Q: What does DFT (r2SCAN) give for an O atom (neighbours Ga at 1.87 Å (which has 4 O), In at 2.15 Å (5 O), In at 2.26 Å (5 O), In at 2.27 Å (5 O); 2.49 Å from the defect) at interstitial H (charge -1; as H on metal; nearest metals In at 1.9 Å, In at 2.1 Å, In at 2.8 Å, In at 2.8 Å and Zn at 2.9 Å) in amorphous InGaZnO4 of low density (4.75 g/cm³) (remark: not checked against measurements; a learned potential made the glass; the structure isn't a minimum in HSE06; usually not the lowest form at this charge; without the cell's charged background, about 0.2 eV higher per unit of positive charge; with the core hole its sign may differ)?
A: The initial-state O 1s binding-energy shift (relative to its element's mean in the defect-free film) is 0.23 eV and the initial-state O 1s binding-energy shift (relative to the same atom without the defect) is -0.73 eV.